DFT results

Task: estimate the CCSD(T) (Psi4, jul-cc-pV(D+d)Z) result for GaCl insertion into H3Sn-NH2.
Answer: BE of the complex 52.90 kJ mol⁻¹, energy of the insertion transition state relative to the free reactants 48.94 kJ mol⁻¹ and ΔE_rxn -80.45 kJ mol⁻¹

Task: estimate the CCSD(T) at the basis limit result for GeH2 insertion into H3Ge-OCH3.
Answer: BE of the complex 73.96 kJ mol⁻¹, energy of the insertion transition state relative to the free reactants -19.22 kJ mol⁻¹ and ΔE_rxn -176.65 kJ mol⁻¹

Q: What does CCSD(T) (PySCF, jul-cc-pV(D+d)Z) give for the insertion of SiCl2 into ClH2Si-Cl?
A: The BE of the complex is 12.63 kJ mol⁻¹, the energy of the insertion transition state relative to the free reactants is 62.20 kJ mol⁻¹ and the ΔE_rxn is -119.96 kJ mol⁻¹.

Task: estimate the MP2 (PySCF) result for the insertion of CF(OH) into H3Si-SbH2.
Answer: BE of the complex 16.55 kJ mol⁻¹, energy of the insertion transition state relative to the free reactants 32.63 kJ mol⁻¹ and ΔE_rxn -139.84 kJ mol⁻¹

Task: estimate the OrbMol (a learned potential, on PBE0 structures) result for the insertion of Al(SiH3) into ClH2Si-OCH3.
Answer: BE of the complex 26.90 kJ mol⁻¹, energy of the insertion transition state relative to the free reactants 17.86 kJ mol⁻¹ and ΔE_rxn -137.87 kJ mol⁻¹

Q: What does MP2 (PySCF) give for AlCl insertion into F3Si-NH2?
A: The BE of the complex is 14.13 kJ mol⁻¹, the energy of the insertion transition state relative to the free reactants is 81.08 kJ mol⁻¹ and the ΔE_rxn is -73.86 kJ mol⁻¹.

Task: estimate the r2SCAN (PySCF) result for the insertion of SiHF into H3Si-NH2.
Answer: BE of the complex 88.18 kJ mol⁻¹, energy of the insertion transition state relative to the free reactants -50.03 kJ mol⁻¹ and ΔE_rxn -233.02 kJ mol⁻¹

Q: What does OrbMol (a learned potential, on PBE0 structures) give for CF(OCH3) insertion into H3Si-PH2?
A: The BE of the complex is 8.19 kJ mol⁻¹, the energy of the insertion transition state relative to the free reactants is 64.10 kJ mol⁻¹ and the ΔE_rxn is -130.59 kJ mol⁻¹.